Simulation summary

Crystal  System  Method  Remark  Coverage-induced shift of the transition-state energy from its clean-surface value, both relative to the gas phase [eV]
reaction CH3OH* → CH3* + OH* on Rh(111) precovered with 2.5 Me-amd per nm²  1.57 nm² cell, Me-amd: N,N'-dimethylacetamidinate  optB88-vdW//rev-vdW-DF2  the same calculation in rev-vdW-DF2 missed its lab check on clean surfaces' barriers; the barrier may be too high, as the path starts above the reactants' lowest state; it binds differently on the clean surface; the clean surface's cell may differ in width  -0.04
surface reaction CH3CH2I_ads → CH3CHI_ads + H_ads on Mo(110) with 1.7 × 10¹⁴ cm⁻² of preadsorbed C6H6  A = 1.75 nm²  optB88-vdW//rev-vdW-DF2  the same calculation in rev-vdW-DF2 missed its lab check on clean surfaces' barriers; the clean surface's value is doubtful; only an estimate, as no saddle converged; a reactant or product has no intact minimum; the clean surface's cell may differ in width; further bonds break past the saddle  -0.11
surface reaction SiCl4* → SiCl3* + Cl* over IrSi(011), Si-terminated, axes b < a < c, with a preadsorbed Ir density of 19.1 per nm²  A = 1.57 nm²  r2SCAN+rVV10//rev-vdW-DF2  the same calculation in rev-vdW-DF2 missed its lab check on clean surfaces' barriers; it binds differently on the clean surface  -0.87
the reaction Ru(dmbd)(CO)3* → Ru(CO)3* + dmbd* on Ru(10-15) precovered with 1.2 dmbd per nm²  1.69 nm² cell, dmbd: 2,3-dimethylbutadiene  r2SCAN+rVV10//rev-vdW-DF2  the same calculation in rev-vdW-DF2 missed its lab check on clean surfaces' barriers; the clean surface was searched harder than the layer  0.62
the reaction TiI4* → TiI3* + I* on Al-terminated γ-TiAl(110) precovered with 3.7 CH3CH(CH2)CH3 per nm²  1.37 nm² cell  r2SCAN+rVV10//rev-vdW-DF2  the same calculation in rev-vdW-DF2 missed its lab check on clean surfaces' barriers; the surface itself rearranges; the energy of spin polarization is rev-vdW-DF2's; the layer rearranges into a higher form than its reference, and a lower one may exist; may include a further rebuilding of the surface; the slab's lower magnetic state isn't used; it binds differently on the clean surface; DFT didn't follow the whole path; the clean surface's value is doubtful  1.25
reaction Sc(Me-amd)3* → Sc(Me-amd)2* + Me-amd* on Al/Sc-terminated Al3Sc(111) precovered with 2.0 Me-amd per nm²  2.03 nm² cell, Me-amd: N,N'-dimethylacetamidinate  RPBE//rev-vdW-DF2  the layer rearranges into a higher form than its reference, and a lower one may exist; it binds differently on the clean surface  3.26
CH3CH2I* → CH2CH2I* + H* on Ir(111) with 2.5 Me-amd per nm²  1.61 nm² cell, Me-amd: N,N'-dimethylacetamidinate  rev-vdW-DF2  this method missed its lab check on clean surfaces' barriers; the clean surface's cell may differ in width  1.02
the reaction Si2H6* + F* → SiH3SiH2* + HF* on Si-terminated TaSi2(10-12) precovered with 15.7 F per nm²  1.53 nm² cell  optB88-vdW//rev-vdW-DF2  the same calculation in rev-vdW-DF2 missed its lab check on clean surfaces' barriers; the layer has a lower arrangement that the search missed; the surface itself rearranges; the layer rearranges into a lower form than its reference; the search may have missed a lower arrangement of the layer; may include a further rebuilding of the surface; it binds differently on the clean surface  0.92
the reaction SiH3N(CH3)2* → SiH2N(CH3)2* + H* on Si-terminated tetragonal WSi2(112) precovered with 8.0 Cl per nm²  1.24 nm² cell  optB88-vdW//rev-vdW-DF2  the same calculation in rev-vdW-DF2 missed its lab check on clean surfaces' barriers; the layer has a lower arrangement that the search missed; the surface itself rearranges; may include a further rebuilding of the surface; it binds differently on the clean surface  1.99
H loss from SiH3N(CH3)2* to give SiH2N(CH3)2* and H* on the Si-terminated (10-12) facet of NbSi2 already carrying 6.5 Br adatoms per nm²  A = 1.53 nm²  rev-vdW-DF2  this method missed its lab check on clean surfaces' barriers; the surface itself rearranges; the layer rearranges into a higher form than its reference, and a lower one may exist; getting through the layer probably has a higher barrier; it binds differently on the clean surface  1.67
H loss from SiH3Cl* to give SiH2Cl* and H* on the Si-terminated (111) facet of NiSi2 already carrying 9.5 Cl adatoms per nm²  A = 1.15 nm²  r2SCAN+rVV10//rev-vdW-DF2  the same calculation in rev-vdW-DF2 missed its lab check on clean surfaces' barriers; the surface itself rearranges; the layer rearranges into a higher form than its reference, and a lower one may exist; it binds differently on the clean surface  1.41
reaction AlCl3* → AlCl2* + Cl* on Al-terminated θ-CuAl2(001) precovered with 2.2 acac per nm²  1.83 nm² cell, acac: acetylacetonate  r2SCAN+rVV10//rev-vdW-DF2  the same calculation in rev-vdW-DF2 missed its lab check on clean surfaces' barriers; the saddle has no imaginary mode on a rigid slab; the surface itself rearranges; counts from the reactant's rearranged layer; the top may be too high, as its layer is in a higher form than the reactant's; the clean surface's cell may differ in width  0.04
reaction Si2Cl6* → 2 SiCl3* on Co/Si-terminated CoSi(100) precovered with 0.6 iPr-dad per nm²  1.56 nm² cell, iPr-dad: 1,4-diisopropyl-1,4-diazabutadiene  r2SCAN+rVV10//rev-vdW-DF2  the same calculation in rev-vdW-DF2 missed its lab check on clean surfaces' barriers; the saddle is mainly another motion than the bond's breaking; the slab's lower magnetic state isn't used; the clean surface's cell may differ in width; further bonds break past the saddle  0.18
the reaction Ti(CH3)2Cp2* → Ti(cyclo[CCHCHCHCH])(CH3)2(Cp)* + H* on Si-terminated C54-TiSi2(111) precovered with 8.8 Cl per nm²  1.82 nm² cell  RPBE//rev-vdW-DF2  the barrier may be far too high, as the path may not begin at the reactant's lowest pose; the surface itself rearranges; counts from the reactant's rearranged layer; the top may be too high, as its layer is in a higher form than the reactant's; may include a further rebuilding of the surface; it binds differently on the clean surface  2.02
H elimination from adsorbed SiH3N(CH3)2 to adsorbed SiH2N(CH3)2 on Si-terminated CoSi2(111) carrying 4.0 Cp/nm²  A = 1.49 nm²  rev-vdW-DF2  this method missed its lab check on clean surfaces' barriers; the layer has a lower arrangement that the search missed; the saddle has no imaginary mode on a rigid slab; the layer rearranges into a higher form than its reference, and a lower one may exist; the clean surface was searched harder than the layer; it binds differently on the clean surface; the clean surface's cell may differ in width; the clean surface's value is doubtful  1.23
splitting of surface-bound AlCl3 into surface-bound AlCl2 and Cl on the Al/Ir-terminated (110) face of IrAl already carrying 9.8 adsorbed fluorine atoms per square nanometer  A = 1.02 nm²  optB88-vdW//rev-vdW-DF2  the same calculation in rev-vdW-DF2 missed its lab check on clean surfaces' barriers; the layer has a lower arrangement that the search missed; the surface itself rearranges; counts from the reactant's rearranged layer; the search may have missed a lower arrangement of the layer; may include a further rebuilding of the surface; it binds differently on the clean surface; the clean surface's value is doubtful  -0.52